Computed values

At the PBEsol level, CoNiSi4 in P4/mmm (+1% biaxial strain in the (001) plane) shows a volume per atom of 12.8 Å3/atom.